Simulation summary

At the r2SCAN meta-GGA level, RhTi₃ [Immm, No. 71] shows a plasma frequency of 3.67 eV, a v_F,rms of 3.09 ×10⁵ m/s, a product of resistivity and mean free path of 12.0 ×10⁻¹⁶ Ω m², a ħω_p,min of 2.65 eV, a maximum plasma energy ħω_p of 4.12 eV and an electrical resistivity times electron mean free path (ρ·λ) for transport along the best axis of 9.62 ×10⁻¹⁶ Ω m². According to r2SCAN meta-GGA, Cu6AuZn12 [R-3] has a plasma frequency of 8.29 eV, a v_F,rms of 12.3 ×10⁵ m/s, a product of resistivity and mean free path of 9.09 ×10⁻¹⁶ Ω m², a ħω_p,min of 8.12 eV, a maximum plasma energy ħω_p of 8.63 eV and an electrical resistivity times electron mean free path (ρ·λ) for transport along the best axis of 8.48 ×10⁻¹⁶ Ω m². According to r2SCAN meta-GGA, CuNi₂Co [P4/mmm, No. 123] has a plasma frequency of 6.72 eV, a v_F,rms of 4.97 ×10⁵ m/s, a product of resistivity and mean free path of 6.87 ×10⁻¹⁶ Ω m², a ħω_p,min of 6.59 eV, a maximum plasma energy ħω_p of 6.78 eV and an electrical resistivity times electron mean free path (ρ·λ) for transport along the best axis of 6.45 ×10⁻¹⁶ Ω m². At the r2SCAN meta-GGA level, Ni₆La₁₂Te [Im3̄, No. 204] shows a plasma frequency of 1.61 eV, a v_F,rms of 1.46 ×10⁵ m/s and a product of resistivity and mean free path of 31.0 ×10⁻¹⁶ Ω m². At the r2SCAN meta-GGA level, Mo₂P₃ [P6̄m2, No. 187] shows a plasma frequency of 2.72 eV, a v_F,rms of 4.81 ×10⁵ m/s, a product of resistivity and mean free path of 34.3 ×10⁻¹⁶ Ω m², a ħω_p,min of 0.75 eV, a maximum plasma energy ħω_p of 3.29 eV and an electrical resistivity times electron mean free path (ρ·λ) for transport along the best axis of 24.1 ×10⁻¹⁶ Ω m². According to r2SCAN meta-GGA, GaCu₃Sr₂Ge₄ [P4̄m2, No. 115] has a plasma frequency of 4.48 eV, a v_F,rms of 6.68 ×10⁵ m/s, a product of resistivity and mean free path of 17.6 ×10⁻¹⁶ Ω m², a ħω_p,min of 2.64 eV, a maximum plasma energy ħω_p of 5.16 eV and an electrical resistivity times electron mean free path (ρ·λ) for transport along the best axis of 13.7 ×10⁻¹⁶ Ω m². According to r2SCAN meta-GGA, Pd₂BaP₂ [P4/mmm, No. 123] has a plasma frequency of 4.52 eV, a v_F,rms of 9.14 ×10⁵ m/s, a product of resistivity and mean free path of 22.2 ×10⁻¹⁶ Ω m², a ħω_p,min of 3.55 eV, a maximum plasma energy ħω_p of 4.94 eV and an electrical resistivity times electron mean free path (ρ·λ) for transport along the best axis of 18.4 ×10⁻¹⁶ Ω m². At the r2SCAN meta-GGA level, LaCa [P3̄m1, No. 164] shows a plasma frequency of 2.38 eV, a v_F,rms of 3.21 ×10⁵ m/s, a product of resistivity and mean free path of 30.1 ×10⁻¹⁶ Ω m², a ħω_p,min of 2.15 eV, a maximum plasma energy ħω_p of 2.77 eV and an electrical resistivity times electron mean free path (ρ·λ) for transport along the best axis of 22.1 ×10⁻¹⁶ Ω m². At the r2SCAN meta-GGA level, Al₂CoFe [P4/mmm, No. 123] shows a plasma frequency of 4.63 eV, a v_F,rms of 4.72 ×10⁵ m/s, a product of resistivity and mean free path of 11.4 ×10⁻¹⁶ Ω m², a ħω_p,min of 4.38 eV, a maximum plasma energy ħω_p of 5.09 eV and an electrical resistivity times electron mean free path (ρ·λ) for transport along the best axis of 8.99 ×10⁻¹⁶ Ω m². At the r2SCAN meta-GGA level, NiCuS₂ [I4̄2d, No. 122] shows a plasma frequency of 1.97 eV, a v_F,rms of 1.98 ×10⁵ m/s, a product of resistivity and mean free path of 26.8 ×10⁻¹⁶ Ω m², a ħω_p,min of 1.67 eV, a maximum plasma energy ħω_p of 2.10 eV and an electrical resistivity times electron mean free path (ρ·λ) for transport along the best axis of 24.3 ×10⁻¹⁶ Ω m². At the r2SCAN meta-GGA level, Ni₁₄WNb [P4/mmm, No. 123] shows a plasma frequency of 2.39 eV, a v_F,rms of 1.60 ×10⁵ m/s, a product of resistivity and mean free path of 18.6 ×10⁻¹⁶ Ω m², a ħω_p,min of 1.81 eV, a maximum plasma energy ħω_p of 2.64 eV and an electrical resistivity times electron mean free path (ρ·λ) for transport along the best axis of 16.5 ×10⁻¹⁶ Ω m². At the r2SCAN meta-GGA level, Zn₂Pt₂ZrMg [P3̄m1, No. 164] shows a plasma frequency of 5.63 eV, a v_F,rms of 6.19 ×10⁵ m/s, a product of resistivity and mean free path of 10.4 ×10⁻¹⁶ Ω m², a ħω_p,min of 4.83 eV, a maximum plasma energy ħω_p of 5.98 eV and an electrical resistivity times electron mean free path (ρ·λ) for transport along the best axis of 9.68 ×10⁻¹⁶ Ω m². At the r2SCAN meta-GGA level, Ag₂CuPt [Pmm2, No. 25] shows a plasma frequency of 6.23 eV, a v_F,rms of 8.83 ×10⁵ m/s, a product of resistivity and mean free path of 11.7 ×10⁻¹⁶ Ω m², a ħω_p,min of 5.68 eV, a maximum plasma energy ħω_p of 6.63 eV and an electrical resistivity times electron mean free path (ρ·λ) for transport along the best axis of 9.46 ×10⁻¹⁶ Ω m². At the r2SCAN meta-GGA level, BiPd₄Sr₂As₃ [P4̄m2, No. 115] shows a plasma frequency of 3.82 eV, a v_F,rms of 5.17 ×10⁵ m/s, a product of resistivity and mean free path of 18.7 ×10⁻¹⁶ Ω m², a ħω_p,min of 3.01 eV, a maximum plasma energy ħω_p of 4.17 eV and an electrical resistivity times electron mean free path (ρ·λ) for transport along the best axis of 15.6 ×10⁻¹⁶ Ω m². According to r2SCAN meta-GGA, AlAu₃Y₂ [Fmmm, No. 69] has a plasma frequency of 4.47 eV, a v_F,rms of 5.03 ×10⁵ m/s, a product of resistivity and mean free path of 13.7 ×10⁻¹⁶ Ω m², a ħω_p,min of 4.24 eV, a maximum plasma energy ħω_p of 4.81 eV and an electrical resistivity times electron mean free path (ρ·λ) for transport along the best axis of 11.5 ×10⁻¹⁶ Ω m². According to r2SCAN meta-GGA, Hf2SnN MAX phase [P63/mmc] has a plasma frequency of 5.62 eV, a v_F,rms of 7.30 ×10⁵ m/s, a product of resistivity and mean free path of 12.1 ×10⁻¹⁶ Ω m², a ħω_p,min of 3.43 eV, a maximum plasma energy ħω_p of 6.44 eV and an electrical resistivity times electron mean free path (ρ·λ) for transport along the best axis of 9.42 ×10⁻¹⁶ Ω m².